| formula | symmetry | system | theory | remark | ΔEf [eV] |
|---|---|---|---|---|---|
| TaW5Mo2 | Pm | neutral vacant tungsten site (next to 1 Mo, 1 Ta and 6 W), 32-atom cell, from the pure elements | MACE-MPA-0 (machine-learned potential) | - | 3.73 |
| Cd2Zn5O7 | R3m | neutral vacant zinc site (site 2 of 5), 42-atom cell, from the pure elements | PBE | - | 5.40 |
| Ti4Mo2AlSn | R-3m | neutral tin on the molybdenum site, 32-atom cell, from the pure elements | WC | doubtful: it includes the strain energy of another functional's geometry | -0.14 |
| anti-Ruddlesden-Popper Ca4Sb2O | - | neutral vacant calcium site (10-fold site), 35-atom cell, from the pure elements | SevenNet-0 (machine-learned potential) | - | 2.28 |
| TiTaNb2N4 | P3m1 | neutral vacant titanium site, under +1.5% of biaxial strain in the (0001) plane, 32-atom cell, from the pure elements | MACE-MPA-0 (machine-learned potential) | - | 2.91 |
| L12 CoNi3 | - | neutral vacant nickel site, 32-atom cell, Ni-rich | MACE-MPA-0 (machine-learned potential) | - | 1.69 |
| ordered Hf0.125Zr0.875N | C2/m | neutral vacant zirconium site (site 4 of 4), 32-atom cell, from the pure elements | PBE | doubtful | 2.42 |
| NaCl-type scandium monoarsenide | - | neutral interstitial fluorine, 32-atom cell, As-rich | PET-MAD-S 1.6 (machine-learned potential) | - | -2.08 |
| Sn2Ge5Si5 | P1 | neutral tin on the silicon site (site 1 of 5), 36-atom cell, from the pure elements | PW91 | doubtful: it includes the strain energy of another functional's geometry | 0.22 |
| AuMn | Pm-3m | neutral manganese on the gold site, 32-atom cell, Mn-rich | PBEsol | - | 1.28 |
| CdZn4O5 | Cm | neutral O vacancy (site 3 of 5), 30-atom cell, from the pure elements | PBEsol | doubtful: it includes the strain energy of another functional's geometry | 3.25 |
| ZrTaB4 | P6/mmm | neutral vacant tantalum site, 24-atom cell, from the pure elements | MACE-MPA-0 (machine-learned potential) | - | 3.43 |
| ZrAg | R-3m | neutral vacant zirconium site, 32-atom cell, Zr-rich | PET-MAD-S 1.6 (machine-learned potential) | - | 0.93 |
| ordered Ga0.5Al0.5N | R3m | neutral gallium on the aluminum site, 28-atom cell, from the pure elements | AM05 | doubtful: it includes the strain energy of another functional's geometry | 1.64 |
| Sb6STe8 | P-1 | neutral vacant antimony site (next to 6 Te), 30-atom cell, from the pure elements | PET-OMat-S+D3(BJ) (machine-learned potential) | - | 1.15 |
| tungsten monoboride | C2/c | neutral vacant tungsten site, 32-atom cell, W-rich | r2SCAN+rVV10 | doubtful: it includes the strain energy of another functional's geometry | 1.63 |
| lithium indium ditelluride | P3m1 | neutral vacant tellurium site (next to 1 In and 3 Li), 36-atom cell, from the pure elements | PBE | - | 0.84 |
| Pd5CdAs | P4/mmm | neutral Pd-on-As antisite, 28-atom cell, from the pure elements | PET-MAD-S 1.6 (machine-learned potential) | - | 3.27 |
| In2Al5As7 | I-4m2 | neutral aluminum on the arsenic site (site 4 of 4), 28-atom cell, from the pure elements | LDA | doubtful: it includes the strain energy of another functional's geometry | 3.47 |
| aluminium antimonide | P3m1 | neutral vacant aluminum site, under +2.25% of biaxial strain in the (0001) plane, 36-atom cell, Sb-rich | PET-OMat-S (machine-learned potential) | - | 2.25 |
| rock salt zirconium mononitride | Fm-3m | neutral vacant zirconium site, 32-atom cell, Zr-rich | PBEsol | doubtful | 3.64 |
| Co3NiSi8 | Pm-3m | neutral vacant silicon site, 24-atom cell, from the pure elements | SCAN | doubtful: it includes the strain energy of another functional's geometry | 2.59 |
| TaNb3N4 | P-6m2 | neutral Ta-on-Nb antisite (site 2 of 2), 32-atom cell, from the pure elements | r2SCAN | - | 0.18 |
| NbSiAs | P4/nmm | neutral As vacancy, 24-atom cell, from the pure elements | PBEsol | - | 2.91 |